Simulation summary

quartz (SiO2) [P3_221], nearest-neighbor V_O–Zr_Si pair, N↑ − N↓ equivalent to 0 μB at q = 0 and 1 μB at q = -1
functional: r2SCAN + one-dimensional multiphonon theory with HSE06 coupling
remark: such values missed their lab check badly, and real capture can be far faster
direct NMP electron capture cross section, 300 K, charge state 0: 5.2e-16 cm²

tetragonal SrTiO3 [I4/mcm], Os on Ti's site, net spin 3 μB at charge +1 and 2 μB at charge 0
functional: r2SCAN + one-dimensional multiphonon theory with HSE06 coupling
remark: depends on the cell's size; may include a distortion of the host itself; such values missed their lab check badly, and real capture can be far faster
direct NMP electron capture cross section, 300 K, charge state +1: 1.5e-14 cm²

4H-SiC [P6_3mc], nearest-neighbor F_i–Si_C pair, at a hexagonal (h) C lattice site, total spin moment 0 μB in the +1 charge state and 1 μB in the 0 charge state, a metastable rather than ground state in the +1 charge state
functional: r2SCAN + one-dimensional multiphonon theory with HSE06 coupling
remark: one charge is never the lowest (negative U); the carrier changes its orbital on the way; one vibration describes it poorly; from an extrapolated curve; other routes probably dominate; such values missed their lab check badly, and real capture can be far faster
direct NMP electron capture cross section, 300 K, charge state +1: 3.4e-15 cm²

wurtzite ZnO [P6_3mc], Bi_Zn, N↑ − N↓ equivalent to 1 μB at q = +2 and 0 μB at q = +1
functional: HISS + one-dimensional multiphonon theory with HSE06 coupling
remark: from an extrapolated curve; other routes probably dominate; such values missed their lab check badly, and real capture can be far faster
direct NMP electron capture cross section, 300 K, charge state +2: 6.3e-21 cm²

m-HfO2, nearest-neighbor H_i–Y_Hf pair, net magnetization 1 μB (q = -1), 0 μB (q = -2), metastable geometry for q = -2
functional: r2SCAN + one-dimensional multiphonon theory with HSE06 coupling
remark: one charge is never the lowest (negative U); the pair isn't bound at some charges; one charge would lose its carrier to a band; such values missed their lab check badly, and real capture can be far faster
direct NMP electron capture cross section, 300 K, charge state -1: 4e-22 cm²

sapphire (Al2O3), Ni_i, N↑ − N↓ equivalent to 1 μB at q = +1 and 0 μB at q = 0
functional: HSE06 + one-dimensional multiphonon theory
remark: one vibration describes it poorly; near or past the s-wave limit, so it only shows fast capture; such values missed their lab check badly, and real capture can be far faster
direct NMP electron capture cross section, 300 K, charge state +1: 5.1e-12 cm²
direct NMP electron capture cross section, 150 K, charge state +1: 1.1e-11 cm²
direct NMP electron capture cross section, 450 K, charge state +1: 3.1e-12 cm²
direct multiphonon electron capture coefficient at 300 K for the defect in charge state +1: 9.5e-05 cm³/s
activation energy of the electron capture cross-section near 300 K, charge state +1: -0.03 eV

hexagonal GaN, nearest-neighbor S_N–Mn_Ga pair, net magnetization 4 μB (q = +1), 5 μB (q = 0), metastable geometry for q = +1
functional: HISS + one-dimensional multiphonon theory with HSE06 coupling
remark: other routes probably dominate; such values missed their lab check badly, and real capture can be far faster
direct NMP electron capture cross section, 300 K, charge state +1: 1.6e-23 cm²

CaF2 [Fm-3m], Y_Ca, N↑ − N↓ equivalent to 0 μB at q = +1 and 1 μB at q = 0
functional: DD-r2SCAN + one-dimensional multiphonon theory with HSE06 coupling
remark: one charge is never the lowest (negative U); from an extrapolated curve; other routes probably dominate; near or past the s-wave limit, so it only shows fast capture; such values missed their lab check badly, and real capture can be far faster
direct NMP electron capture cross section, 300 K, charge state +1: 1.3e-12 cm²

InGaZnO4 [P2/m], nearest-neighbor Sn_Ga–N_O pair, cation-ordered model, O sublattice site surrounded by 2 Ga + 2 Zn at 2.03 Å on average, spin moment 1 μB at charge +1 and 0 μB at charge 0, higher-energy local minimum at charge 0
functional: HSE06 + one-dimensional multiphonon theory
remark: depends on where the coupling is taken; such values missed their lab check badly, and real capture can be far faster
direct multiphonon-emission cross section for valence-band hole capture at 300 K, q = 0: 4.7e-15 cm²
direct multiphonon-emission cross section for valence-band hole capture at 150 K, q = 0: 4.6e-15 cm²
direct multiphonon-emission cross section for valence-band hole capture at 450 K, q = 0: 5.3e-15 cm²
hole capture coefficient Cp at 300 K by direct multiphonon capture, initial charge state 0: 3.9e-08 cm³/s
thermal activation energy of σp near 300 K, hole capture by the defect in charge state 0: 0.01 eV

diamond cubic Si [Fd-3m], nearest-neighbor Se_Si–Au_Si pair, N↑ − N↓ equivalent to 1 μB at q = 0 and 0 μB at q = -1
functional: HSE06 + one-dimensional multiphonon theory
remark: from an extrapolated curve; such values missed their lab check badly, and real capture can be far faster
direct NMP electron capture cross section, 300 K, charge state 0: 3.3e-15 cm²
direct NMP electron capture cross section, 150 K, charge state 0: 5.8e-15 cm²
direct NMP electron capture cross section, 450 K, charge state 0: 2.3e-15 cm²
direct multiphonon electron capture coefficient at 300 K for the defect in charge state 0: 6.9e-08 cm³/s
activation energy of the electron capture cross-section near 300 K, charge state 0: -0.02 eV

HfZrO4 [Pc], nearest-neighbor H_i–W_Hf pair, net magnetization 2 μB (q = +1), 1 μB (q = 0), metastable geometry for q = +1
functional: HISS + one-dimensional multiphonon theory with HSE06 coupling
remark: a lower electronic state was found; one vibration describes it poorly; the host also self-traps holes; such values missed their lab check badly, and real capture can be far faster
direct multiphonon-emission cross section for valence-band hole capture at 300 K, q = 0: 9.6e-18 cm²

rutile TiO2 [P4_2/mnm], Ru_Ti, N↑ − N↓ equivalent to 2 μB at q = +2 and 3 μB at q = +1
functional: DD-r2SCAN + one-dimensional multiphonon theory with HSE06 coupling
remark: depends on the cell's size; the host also self-traps holes; from an extrapolated curve; such values missed their lab check badly, and real capture can be far faster
direct multiphonon-emission cross section for valence-band hole capture at 300 K, q = +1: 1.3e-14 cm²

α-quartz GeO2 [P3_121], V_O, net magnetization 1 μB (q = +1), 0 μB (q = 0), metastable geometry for q = +1
functional: HSE06 + one-dimensional multiphonon theory
remark: one charge is never the lowest (negative U); from an extrapolated curve; other routes probably dominate; such values missed their lab check badly, and real capture can be far faster
direct NMP electron capture cross section, 300 K, charge state +1: 9.3e-22 cm²
direct NMP electron capture cross section, 150 K, charge state +1: 2.6e-24 cm²
direct NMP electron capture cross section, 450 K, charge state +1: 6.5e-20 cm²
direct multiphonon electron capture coefficient at 300 K for the defect in charge state +1: 1.7e-14 cm³/s
activation energy of the electron capture cross-section near 300 K, charge state +1: 0.26 eV

β-Si3N4 [P63/m], C on Si's site next to C on Si's site, net spin 0 μB at charge 0 and 1 μB at charge -1, in a metastable form at charge -1
functional: HISS + one-dimensional multiphonon theory with HSE06 coupling
remark: one charge is never the lowest (negative U); the pair isn't bound at some charges; other routes probably dominate; such values missed their lab check badly, and real capture can be far faster
direct multiphonon-emission cross section for valence-band hole capture at 300 K, q = -1: 2.3e-24 cm²

β-Ga2O3, nearest-neighbor V_O–S_O pair, 3-fold Ga-coordinated O site (mean distance 1.91 Å) and 3-fold Ga-coordinated O site (mean distance 1.87 Å), total magnetic moment 1 μB for q = +1 and 0 μB for q = 0, metastable configuration for q = +1
functional: DD-r2SCAN + one-dimensional multiphonon theory with HSE06 coupling
remark: one charge is never the lowest (negative U); the host also self-traps holes; from an extrapolated curve; depends on where the coupling is taken; such values missed their lab check badly, and real capture can be far faster
direct multiphonon-emission cross section for valence-band hole capture at 300 K, q = 0: 2.3e-21 cm²

cubic Y2O3 [Ia-3], Mn on Y's site, on the Y site with 6 O neighbours at a mean 2.28 Å, net spin 4 μB at charge 0 and 5 μB at charge -1
functional: DD-r2SCAN + one-dimensional multiphonon theory with HSE06 coupling
remark: other routes probably dominate; depends on where the coupling is taken; such values missed their lab check badly, and real capture can be far faster
direct NMP electron capture cross section, 300 K, charge state 0: 2e-22 cm²

cubic In2O3, nearest-neighbor V_O–V_In pair, In site in a shell of 6 O, mean radius 2.19 Å, charge states 0 and -1 with net moments of 1 μB and 0 μB respectively
functional: HSE06 + one-dimensional multiphonon theory
remark: one charge is never the lowest (negative U); the host also self-traps holes; from an extrapolated curve; near or past the s-wave limit, so it only shows fast capture; such values missed their lab check badly, and real capture can be far faster
direct multiphonon-emission cross section for valence-band hole capture at 300 K, q = -1: 3.8e-14 cm²
direct multiphonon-emission cross section for valence-band hole capture at 150 K, q = -1: 4.8e-14 cm²
direct multiphonon-emission cross section for valence-band hole capture at 450 K, q = -1: 3.7e-14 cm²
hole capture coefficient Cp at 300 K by direct multiphonon capture, initial charge state -1: 2e-07 cm³/s
thermal activation energy of σp near 300 K, hole capture by the defect in charge state -1: 0.00 eV

rhombohedral LaAlO3 [R-3c], N_O, N↑ − N↓ equivalent to 2 μB at q = +1 and 1 μB at q = 0
functional: HISS + one-dimensional multiphonon theory with HSE06 coupling
remark: one charge is never the lowest (negative U); the spin is unsure; such values missed their lab check badly, and real capture can be far faster
direct multiphonon-emission cross section for valence-band hole capture at 300 K, q = 0: 3.2e-17 cm²

zincblende SiGe, Zn_Si, alloy with ordered site occupancy, spin-only moment 1 μ_B at charge state -1, 0 μ_B at charge state -2
functional: HISS + one-dimensional multiphonon theory with HSE06 coupling
remark: other routes probably dominate; such values missed their lab check badly, and real capture can be far faster
direct NMP electron capture cross section, 300 K, charge state -1: 5e-22 cm²

zincblende ZnSe, V_Se, N↑ − N↓ equivalent to 0 μB at q = +2 and 1 μB at q = +1
functional: HISS + one-dimensional multiphonon theory with HSE06 coupling
remark: one charge is never the lowest (negative U); one vibration describes it poorly; from an extrapolated curve; near or past the s-wave limit, so it only shows fast capture; such values missed their lab check badly, and real capture can be far faster
direct NMP electron capture cross section, 300 K, charge state +2: 4.9e-12 cm²

rutile SnO2, Mn_Sn, N↑ − N↓ equivalent to 3 μB at q = 0 and 4 μB at q = -1
functional: HSE06 + one-dimensional multiphonon theory
remark: the carrier changes its orbital on the way; other routes probably dominate; such values missed their lab check badly, and real capture can be far faster
direct multiphonon-emission cross section for valence-band hole capture at 300 K, q = -1: 2.7e-22 cm²
direct multiphonon-emission cross section for valence-band hole capture at 150 K, q = -1: 1.4e-22 cm²
direct multiphonon-emission cross section for valence-band hole capture at 450 K, q = -1: 8.5e-22 cm²
hole capture coefficient Cp at 300 K by direct multiphonon capture, initial charge state -1: 2.7e-15 cm³/s
thermal activation energy of σp near 300 K, hole capture by the defect in charge state -1: 0.06 eV

2H-WS2 [P63/mmc], vacancy of W, net spin 0 μB at charge 0 and 1 μB at charge -1
functional: HISS + one-dimensional multiphonon theory with HSE06 coupling
remark: the carrier changes its orbital on the way; other routes probably dominate; such values missed their lab check badly, and real capture can be far faster
direct multiphonon-emission cross section for valence-band hole capture at 300 K, q = -1: 4.1e-14 cm²

wurtzite AlN, vanadium substituting for Al, N↑ − N↓ equivalent to 1 μB at q = +1 and 2 μB at q = 0
functional: HISS + one-dimensional multiphonon theory with HSE06 coupling
remark: other routes probably dominate; depends on where the coupling is taken; such values missed their lab check badly, and real capture can be far faster
direct multiphonon-emission cross section for valence-band hole capture at 300 K, q = 0: 1.5e-21 cm²

cubic GaAs, Ta_Ga, N↑ − N↓ equivalent to 1 μB at q = +1 and 2 μB at q = 0
functional: DD-r2SCAN + one-dimensional multiphonon theory with HSE06 coupling
remark: from an extrapolated curve; other routes probably dominate; such values missed their lab check badly, and real capture can be far faster
direct multiphonon-emission cross section for valence-band hole capture at 300 K, q = 0: 1.1e-22 cm²

monoclinic ZrO2 [P2_1/c], As_O, 3-fold Zr-coordinated O site, mean distance 2.09 Å, total magnetic moment 0 μB for q = +3 and 1 μB for q = +2, metastable configuration for q = +3
functional: HISS + one-dimensional multiphonon theory with HSE06 coupling
remark: it has rearranged away from the named sites; one charge is never the lowest (negative U); other routes probably dominate; such values missed their lab check badly, and real capture can be far faster
direct NMP electron capture cross section, 300 K, charge state +3: 1e-18 cm²

zincblende CdTe [F-43m], Pb_Cd, N↑ − N↓ equivalent to 1 μB at q = +1 and 0 μB at q = 0
functional: HSE06 + one-dimensional multiphonon theory
remark: other routes probably dominate; such values missed their lab check badly, and real capture can be far faster
direct NMP electron capture cross section, 300 K, charge state +1: 1.2e-22 cm²
direct NMP electron capture cross section, 450 K, charge state +1: 4.6e-20 cm²
direct multiphonon electron capture coefficient at 300 K for the defect in charge state +1: 4.6e-15 cm³/s
activation energy of the electron capture cross-section near 300 K, charge state +1: 0.42 eV

MgO [Fm-3m], Ag_Mg, N↑ − N↓ equivalent to 2 μB at q = +1 and 1 μB at q = 0
functional: HISS + one-dimensional multiphonon theory with HSE06 coupling
remark: other routes probably dominate; depends on where the coupling is taken; such values missed their lab check badly, and real capture can be far faster
direct multiphonon-emission cross section for valence-band hole capture at 300 K, q = 0: 3.2e-20 cm²

BN [F-43m], C_B, N↑ − N↓ equivalent to 1 μB at q = 0 and 0 μB at q = -1
functional: DD-r2SCAN + one-dimensional multiphonon theory with HSE06 coupling
remark: one charge is never the lowest (negative U); from an extrapolated curve; other routes probably dominate; such values missed their lab check badly, and real capture can be far faster
direct multiphonon-emission cross section for valence-band hole capture at 300 K, q = -1: 3.9e-18 cm²